DFT results

Task: estimate the a learned potential, on a structure that the potential relaxed and DFT didn't result for orthorhombic SrLaSbS4 [Pnma].
Answer: equilibrium volume V0 from ML force field relaxation only (no DFT relaxation) 24.64 A^3/atom, MLIP formation energy (MLIP-relaxed structure, no DFT relaxation) -1.723 eV per atom and ΔE_MLIP vs. competing phases (MLIP-relaxed, not DFT-relaxed) 20 meV atom⁻¹

Task: estimate the r2SCAN meta-GGA result for trigonal Mg3In4N6 [P-3m1].
Answer: K0 128 GPa